We ran r2SCAN on P in place of Ir at the IrAl(110) / TaN(0001) (WC-type, Ta-terminated) coincidence interface (substitutional at the Ir site under greatest compression, 1.14 nm² per solute, 9:16 supercell matching, rotation 5.9°, in-plane strain in TaN of -0.4% and -4.2%) (remark: not checked against measurements; an idealized interface, with no sites tried inside the TaN) and found that its segregation energy from a substitutional site in bulk IrAl (negative if bound) is 0.09 eV.